DFT results

PBE+D3(BJ) predicts that a neutral missing calcium atom (v_Ca) in orthorhombic anhydrous calcium sulfate (CaSO₄) (Pmn2₁, No. 31) (24-atom cell, from the pure elements) (remark: doubtful: it includes the strain energy of another functional's geometry) has an E_f of 11.04 eV.